Calculated properties

Q: What does ωB97X-D3(BJ) give for gaseous Sc(NMe2)3⁺ (doublet, cation of: tris(dimethylamido)scandium)?
A: The smallest scandium–nitrogen internuclear separation (central atom to ligand) is 1.928 Å, the longest center-to-ligand Sc–N distance is 2.258 Å, the smallest N–Sc–N bond angle is 108 ° and the θ$_{max}$(N–Sc–N) is 121 °.